We ran r²SCAN+rVV10 on the band of the symmetric Cu-Cl stretch of Cl bonded to two Cu (one mode per cell) at the reacting site after the step MoO2Cl2 → MoO2Cl* + Cl* on clean Cu(110) (1.1 nm² supercell) (remark: such values missed their lab check in r2SCAN+rVV10; the product may have lower forms) and found that its band position (harmonic approximation) is 317 1/cm.
When the recoil ejection of S from the surface of initially clean Mo(100) with 1.3 S atoms added per nm² (single trajectory, topmost S bonded to 5 Mo atoms of the slab and given 7.391 eV of kinetic energy along the outward normal, 0.79 nm² supercell, T = 0 K) is calculated with r²SCAN molecular dynamics, the PE gain (t = 8.2 fs) is 0.96 eV, the PE gain (t = 17.5 fs) is 2.86 eV, the PE gain (t = 26.94 fs) is 4.41 eV, the PE gain (t = 41.97 fs) is 5.73 eV, the PE gain (t = 62.26 fs) is 6.31 eV and the PE gain (t = 87.19 fs) is 6.65 eV.